{"compound": "ZnBaOTe", "space_group": "No. 186", "method": "r²SCAN and r²SCAN+rVV10", "remark": "signs depend on the cell's orientation", "Pockels coefficient r33 [pm/V]": -5.09, "Pockels coefficient r13 [pm/V]": 0.14, "Pockels coefficient r51 [pm/V]": 0.10}
{"compound": "Y3GaO6", "space_group": "Cmc21", "method": "r²SCAN", "remark": "signs depend on the cell's orientation", "Pockels coefficient r33 [pm/V]": 1.77, "Pockels coefficient r23 [pm/V]": -1.12, "Pockels coefficient r51 [pm/V]": -0.90, "Pockels coefficient r13 [pm/V]": -0.82, "Pockels coefficient r42 [pm/V]": -0.65}
{"compound": "COS", "space_group": "No. 160", "method": "r²SCAN and r²SCAN+rVV10", "remark": "signs depend on the cell's orientation", "Pockels coefficient r51 [pm/V]": 1.78, "Pockels coefficient r13 [pm/V]": -0.95, "Pockels coefficient r22 [pm/V]": -0.43, "Pockels coefficient r33 [pm/V]": 0.34}
{"compound": "BeCN2", "space_group": "No. 122", "method": "r²SCAN", "remark": "signs depend on the cell's orientation", "Pockels coefficient r41 [pm/V]": -0.76, "Pockels coefficient r63 [pm/V]": -0.57}
{"compound": "BeAg2SiSe4", "space_group": "No. 82", "method": "r²SCAN", "remark": "signs depend on the cell's orientation", "Pockels coefficient r41 [pm/V]": -2.98, "Pockels coefficient r63 [pm/V]": -2.43, "Pockels coefficient r13 [pm/V]": -0.85, "Pockels coefficient r51 [pm/V]": -0.57}
{"compound": "Ge3Si13", "space_group": "No. 1", "method": "r²SCAN", "remark": "signs depend on the cell's orientation", "Pockels coefficient r42 [pm/V]": 0.00, "Pockels coefficient r63 [pm/V]": 0.00, "Pockels coefficient r23 [pm/V]": 0.00, "Pockels coefficient r32 [pm/V]": 0.00, "Pockels coefficient r52 [pm/V]": 0.00, "Pockels coefficient r41 [pm/V]": 0.00}
{"compound": "samarium zirconium fluoride SmZrF7", "space_group": "No. 4", "method": "r²SCAN", "remark": "signs depend on the cell's orientation", "Pockels coefficient r22 [pm/V]": 0.56, "Pockels coefficient r32 [pm/V]": 0.21, "Pockels coefficient r43 [pm/V]": 0.15, "Pockels coefficient r12 [pm/V]": -0.14, "Pockels coefficient r52 [pm/V]": 0.14, "Pockels coefficient r41 [pm/V]": 0.09}
{"compound": "CdAg2SiSe3S", "space_group": "No. 8", "method": "r²SCAN and r²SCAN+rVV10", "remark": "signs depend on the cell's orientation", "Pockels coefficient r51 [pm/V]": 2.62, "Pockels coefficient r13 [pm/V]": 2.35, "Pockels coefficient r23 [pm/V]": -2.32, "Pockels coefficient r42 [pm/V]": -2.28, "Pockels coefficient r11 [pm/V]": 1.43, "Pockels coefficient r31 [pm/V]": 1.00}